## Fe5Co2Ni (space group R3m)
MEAM (force field) results
remark: without LO-TO splitting
top zone-centre optical mode: 296 cm-1

## ordered CuS0.75Se0.25 (space group P-4m2)
PBEsol results
cell volume per atom: 17.5 Å^3/atom

## YNbN2 (space group P-6m2)
r²SCAN results
D(E) averaged from about 0.4 eV below to about 0.4 eV above E_F: 0.288 states/eV per atom
energy relative to the P63/mmc ordering: 168.7 meV/atom

## Pt3SSe5 (space group P31m), uniaxially strained by +1.5% along [11-20]
MN12-SX results
computed direct band gap: 0.361 eV

## Sc3Cu2Si4 (space group C2/m)
SevenNet-l3i5 (machine-learned potential) results
bulk elastic modulus: 111 GPa

## Pb2SnI6 (space group R-3m)
r2SCAN+rVV10 results
ρ_calc: 5.686 g/cm^3
average nearest-neighbor distance: 3.223 Å
lattice parameter along the a axis: 4.537 Å
cell length c: 63.63 Å
average distance from the Pb site to its 6 nearest neighbors: 3.236 Å

## LaBiAl2O6 (space group P4/mmm)
SevenNet-0 (machine-learned potential) results
cell volume per atom: 10.9 Å^3/atom

## ScGa2Al4P7 (space group Imm2)
PET-OMAD-S (machine-learned potential) results
lowest q = 0 optical phonon frequency ν_opt (minus sign if imaginary): 28.12 cm-1